Computed values

Formula  Functional  Shortest bond from adsorbate C to surface Ir [Å]  Longest C-C bond length within the adsorbate [Å]
cyclo-CCCH₂CH₂CCHCH₂CH_ads at the Ir(111) surface  rev-vdW-DF2  2.02  1.55